We ran DFT-HSE06 on InSn2Br5 [I4/mcm] (remark: or more) and found that its electron mass in HSE06, in the heaviest direction is 50 mₑ.